Computed values

A neutral Ta vacancy (6-fold site) in KTaO3 (space group C2/c) (40-atom cell, from the pure elements) was studied in r2SCAN+rVV10, where its E_form equals 13.44 eV.